Calculated properties

Calculations on orthorhombic ordered Ba$_{0.25}$Sr$_{0.75}$O in Amm2, #38 with PBEsol (remark: doubtful: the cell and its end members may not have kept one structure) yield an energy of mixing ΔE$_{mix}$ (reference states: BaO and SrO, both in space group P42/mnm) of 7.144 meV/atom.